According to HSE06, K3Ag2AuF6 [C2/m] has a CBM effective mass of 1.12 m_0.
According to MN12-SX, intermetallic MnFeAl₂ [P4/mmm] (+2% biaxial strain in the (100) plane) has an electronic DOS in a window of about ±0.2 eV centered on the Fermi energy of 0.310 states/eV per atom, an electron spin polarization in an energy window around EF of -25.79 % and a maximum local spin moment of 3.370 μ_B.
At the PBEsol level, intermetallic TaPtAl [F4̄3m] (-1.2% uniaxial strain along [110]) shows an E_strained − E_unstrained of 1.927 meV atom⁻¹ and a σ (uniaxial, tension positive) of -2.714 GPa.
According to B3LYP, Ca₄AsSeSCl [I4̄m2] (+0.5% uniaxial strain along [100]) has a calculated smallest direct gap of 2.669 eV.
At the HSE12s level, cesium silver copper telluride (Cs₂AgCuTe₂) [Amm2] shows a V/N of 36.7 Å^3/atom.
At the PBEsol level, copper gold nitride (Cu₃AuN) [Pm3̄m] shows an unscreened plasma energy averaged over polarisation directions of 4.819 eV, a ρ × λ (directional average) of 11.71 10⁻¹⁶ Ω m², a Poisson's ratio νH in the Hill approximation of 0.365, a longitudinal sound velocity vl (polycrystalline) of 4.668 km s⁻¹, a vt (polycrystal) of 2.155 km s⁻¹ and a θD from the mean sound velocity of 318.0 K.
According to r²SCAN, half-Heusler MgPdSb [F-43m] has a V/N of 20.8 Å^3/atom.
At the PBEsol level, magnesium aluminum titanium oxide (MgAl₂TiO₆) [R3̄] shows a formation energy per atom of -2.97 eV per atom.
At the r2SCAN+D3(BJ) level, scandium indium sulfide (ScInS₃) [P2₁/m] (+1.5% uniaxial strain along [010]) shows a lowest optical phonon frequency at Γ (imaginary shown as negative) of 29.57 cm⁻¹.
According to BEEF-vdW, potassium barium molybdenum oxide (K₂BaMo₂O₈) [R3̄m] (remark: doubtful: it includes the strain energy of another functional's geometry) has a formation energy per atom of -2.43 eV per atom.
At the PET-OMat-S (machine-learned potential) level, Li5AuCu4 [Cmmm] shows a formation energy per atom of -0.16 eV per atom.
According to PBEsol, TaIr2 [P2/m] has a V/N of 15.0 Å^3/atom.
According to WC, SnGe [P-6m2] (-1% uniaxial strain along [0001]) has an electronic DOS in a window of about ±0.2 eV centered on the Fermi energy of 0.051 states/eV per atom.
According to PBEsol+DMFT, molybdenum(III) oxide [R3̄c] (+1.5% uniaxial strain along [11-20]) has a highest long-lived on-site d-electron moment in the paramagnetic (PM) phase of 0.063 μ_B, a maximum equal-time d-shell moment of 1.628 μ_B and a quasiparticle mass enhancement factor m*/mb of 1.145.
According to vdW-DF-cx, CaY2O4 [Cmcm] has a V/N of 14.0 Å^3/atom.
According to rVV10, thallium lead sulfide (Tl₂Pb₂S₃) [C2/m] (+2% biaxial strain in the (001) plane) has a calculated band gap of 0.46 eV.